Simulation summary

Calculations on zinc-blende GaP in F-43m (-3% biaxial strain in the (111) plane) with GGA-PBEsol yield an a of 5.356 angstrom, a theoretical density of 4.360 g cm⁻³, an average nearest-neighbor distance ⟨d_NN⟩ of 2.311 angstrom, a shortest bond length from Ga to its first coordination sphere of 2.311 angstrom, a longest Ga bond length in the first coordination shell of 2.345 angstrom and a (111) out-of-plane strain of 1.378 %. In experiments on unstrained GaP (zinc blende, F-43m), the density is 4.138 g/cm³. In experiments on unstrained GaP (zincblende, F-43m), a = 5.45 Å (300 K).
With GGA-PBEsol, we obtain for cubic BAs in F-43m an a of 4.781 angstrom, a theoretical density of 5.212 g cm⁻³, an average nearest-neighbor distance ⟨d_NN⟩ of 2.070 angstrom and a mean As–neighbor distance (4 nearest neighbors) of 2.070 angstrom. Experimentally, BAs (F-43m) has a = 4.777 Å (cubic, 298 K) and a density of 5.22 g/cm³ (zincblende, 300 K).
With GGA-PBEsol, we obtain for ordered Ta0.5Nb0.5C in P4/mmm, no. 123 an a of 3.147 angstrom, a c-axis length of 4.433 angstrom, a theoretical density of 11.27 g cm⁻³ and an average nearest-neighbor distance ⟨d_NN⟩ of 2.216 angstrom.
Calculations on palladium in Fm-3m, no. 225 with GGA-PBEsol yield an a of 3.876 angstrom, a theoretical density of 12.14 g cm⁻³, an average nearest-neighbor distance ⟨d_NN⟩ of 2.741 angstrom, a shortest bond length from Pd to its first coordination sphere of 2.741 angstrom and a longest Pd bond length in the first coordination shell of 2.741 angstrom. When it is measured, a = 3.883 Å (fcc, 293 K) and the density is 11.99 g/cm³ (initial density of shock-compression samples).